Computed values

[PBEsol] wurtzite InSb in P63mc: lowest Γ-point phonon frequency excluding acoustic modes (imaginary reported as negative) = 27.46 cm⁻¹
[r2SCAN] Li1 Rb1 Se1 in F-43m: lowest Γ-point phonon frequency excluding acoustic modes (imaginary reported as negative) = 108.6 cm⁻¹, orientationally averaged electronic relative permittivity εr,∞ = 3.530
[WC] HfZr2TiSe8 in P-42m: lowest Γ-point phonon frequency excluding acoustic modes (imaginary reported as negative) = -57.32 cm⁻¹
[MACE-MPA-0 (machine-learned potential)] Hf1 O8 Ti1 V2 in Cm: lowest Γ-point phonon frequency excluding acoustic modes (imaginary reported as negative) = 70.45 cm⁻¹
[PET-OMAD-S (machine-learned potential)] Ta1 Te4 in P4/mcc: lowest Γ-point phonon frequency excluding acoustic modes (imaginary reported as negative) = 65.82 cm⁻¹
[MACE-MPA-0 (machine-learned potential)] C15 ZrZn2, under 7.5 GPa: lowest Γ-point phonon frequency excluding acoustic modes (imaginary reported as negative) = 114.8 cm⁻¹
[PBEsol] K1 O2 Sc1 in R-3m, +3% [1-100] uniaxial strain, lateral dimensions fixed: lowest Γ-point phonon frequency excluding acoustic modes (imaginary reported as negative) = 117.9 cm⁻¹
[SevenNet-0 (machine-learned potential)] Ge3 Si5 in Amm2: lowest Γ-point phonon frequency excluding acoustic modes (imaginary reported as negative) = 95.09 cm⁻¹
[MACE-MPA-0 (machine-learned potential)] FeVO4 in Cmmm: lowest Γ-point phonon frequency excluding acoustic modes (imaginary reported as negative) = -259.3 cm⁻¹
[SevenNet-l3i5 (machine-learned potential)] Mn2 Te3 Zn1 in P-3m1 (remark: doubtful: it relaxed to a cell whose proportions differ from the given one's by over 8%): lowest Γ-point phonon frequency excluding acoustic modes (imaginary reported as negative) = 22.64 cm⁻¹
[MACE-MPA-0 (machine-learned potential)] Co1 Fe2 Mn1 in Pmmm: lowest Γ-point phonon frequency excluding acoustic modes (imaginary reported as negative) = 127.0 cm⁻¹
[PBEsol] Ga2ScN3 in P3m1, on the lattice of Ga2AlN3: lowest Γ-point phonon frequency excluding acoustic modes (imaginary reported as negative) = 75.26 cm⁻¹, orientationally averaged electronic relative permittivity εr,∞ = 6.252